formula  space group  theory  mean Ir-site bond distance (CN = 9) [Å]
CoIr2Ge4  C2/m, no. 12  r2SCAN  2.670